Simulation summary

| Formula | Space group | System | Functional | Calculated energy band gap [eV] |
|---|---|---|---|---|
| LiLaTi2O6 | I-42m | at 6 GPa | DFT (LDA) | 2.14 |
| InCuI4 | P-3m1 | +1.2% equibiaxial strain in (0001) | PBE+D3(BJ) | 0.00 |